Simulation summary

rev-vdW-DF2 run on SiO2(101) (α-cristobalite, 4.9 single silanols/nm²), band of the rock of CH2 bonded to C and Zn (mixed with the rock of CH3 bonded to C; one mode per cell) at the reacting site after the step Hf-O-H* + ZnEt2 → Hf-O-ZnEt* + C2H6 (earlier: HfCl4 binds at O-H and loses Cl as HCl, then H2O replaces the grafted group's Cl with OH, releasing HCl (three times)), A_cell = 1.6 nm² (remark: such values missed their lab check in r2SCAN+rVV10; the product may have lower forms) finished: harmonic wavenumber = 635 cm-1